Calculated properties

PBEsol, of the electrons alone, at long wavelengths run on Ti3O3N2 (Cmcm) finished: refractive index = 2.942, birefringence Δn = 0.515
r2SCAN, of the electrons alone, at long wavelengths run on RbB3O5 (C2) finished: refractive index = 1.578, birefringence Δn = 0.074
r2SCAN, of the electrons alone, at long wavelengths run on CuScS2 (P3m1) finished: refractive index = 3.052, birefringence Δn = 0.002
r2SCAN, of the electrons alone, at long wavelengths run on ZnPd(CN)4 (P42/mcm) finished: refractive index = 1.610, birefringence Δn = 0.125
r2SCAN, of the electrons alone, at long wavelengths run on Li2O2 (Pnma) finished: refractive index = 1.655, birefringence Δn = 0.308
r2SCAN, of the electrons alone, at long wavelengths run on RhO(OH) (Pmn21) finished: refractive index = 2.995, birefringence Δn = 0.214
r2SCAN, of the electrons alone, at long wavelengths run on cubic Rb2GeF6 (Fm-3m) finished: refractive index = 1.400, birefringence Δn = 0.000 [experimental value: Rb2GeF6 (phase not stated): refractive index 1.3898 (at 589 nm, least principal value)]
r2SCAN, of the electrons alone, at long wavelengths run on RbLu2F7 (Cccm) finished: refractive index = 1.467, birefringence Δn = 0.007
PBEsol, of the electrons alone, at long wavelengths run on KTh2N3 (Immm) finished: refractive index = 2.763, birefringence Δn = 0.243
r2SCAN, of the electrons alone, at long wavelengths run on BaBiAuO2 (Cmcm) finished: refractive index = 2.480, birefringence Δn = 0.222
r2SCAN, of the electrons alone, at long wavelengths run on Ba5Zr5Ge2S19 (C2/m) finished: refractive index = 2.802, birefringence Δn = 0.073
r2SCAN, of the electrons alone, at long wavelengths run on LuGaF6 (P21/c) finished: refractive index = 1.441, birefringence Δn = 0.003
r2SCAN, of the electrons alone, at long wavelengths run on BaSi2B2O8 (Pnma) finished: refractive index = 1.656, birefringence Δn = 0.011 [experimental value: refractive index 1.649 (at 589 nm, least principal value)]
r2SCAN, of the electrons alone, at long wavelengths run on B2O3 (P32) finished: refractive index = 1.709, birefringence Δn = 0.002 [experimental value: B2O3 (amorphous, glass): refractive index 1.447 (at 589 nm); B2O3 (hexagonal, P3121): size of the birefringence 0.033]
r2SCAN, of the electrons alone, at long wavelengths run on BaHgO2 (R-3m) finished: refractive index = 1.850, birefringence Δn = 0.270
r2SCAN, of the electrons alone, at long wavelengths run on LaIO4 (Cc) finished: refractive index = 2.119, birefringence Δn = 0.079
r2SCAN, of the electrons alone, at long wavelengths run on zircon-type LuPO4 finished: refractive index = 1.781, birefringence Δn = 0.093 [experimental value: refractive index 1.855 (at 589 nm, along c)]
r2SCAN, of the electrons alone, at long wavelengths run on BiPO4 (P21/m) finished: refractive index = 1.948, birefringence Δn = 0.118
r2SCAN, of the electrons alone run on half-Heusler LiZnN finished: refractive index = 2.544, birefringence Δn = 0.000
r2SCAN, of the electrons alone, at long wavelengths run on NaLi3(SO4)2 (P3) finished: refractive index = 1.521, birefringence Δn = 0.005
r2SCAN, of the electrons alone, at long wavelengths run on K2SnF6 (P31c) finished: refractive index = 1.410, birefringence Δn = 0.013
r2SCAN, of the electrons alone, at long wavelengths run on PaO2(IO3) (Pna21) finished: refractive index = 1.987, birefringence Δn = 0.069
r2SCAN, of the electrons alone, at long wavelengths run on K2CO2(CO3) (Amm2) finished: refractive index = 1.506, birefringence Δn = 0.174
r2SCAN, of the electrons alone, at long wavelengths run on HgBC4N4 (R-3) finished: refractive index = 1.352, birefringence Δn = 0.090
PBEsol, of the electrons alone run on CuPaCl6 (R-3) finished: refractive index = 2.382, birefringence Δn = 0.102
r2SCAN, of the electrons alone, at long wavelengths run on Na3(SeO3)F (R3m) finished: refractive index = 1.525, birefringence Δn = 0.060
r2SCAN, of the electrons alone, at long wavelengths run on ZrVO3(PO4) (R-3) finished: refractive index = 1.850, birefringence Δn = 0.001
r2SCAN, of the electrons alone, at long wavelengths run on Na2CuAs (Cmcm) finished: refractive index = 3.050, birefringence Δn = 1.073
r2SCAN, of the electrons alone, at long wavelengths run on KClO2 (Cmcm) finished: refractive index = 1.580, birefringence Δn = 0.230
r2SCAN, of the electrons alone, at long wavelengths run on Li2B4O7 (I41cd) finished: refractive index = 1.585, birefringence Δn = 0.053 [experimental value: refractive index 1.613 (single crystal, at 546.07 nm, in the basal plane, 298 K), size of the birefringence 0.055 (at 1014 nm)]
r2SCAN, of the electrons alone, at long wavelengths run on Lu4(BO3)2(CO3)3 (C2/c) finished: refractive index = 1.714, birefringence Δn = 0.149
PBEsol, of the electrons alone, at long wavelengths run on Th2(CN2)N2 (Cmce) finished: refractive index = 2.598, birefringence Δn = 0.325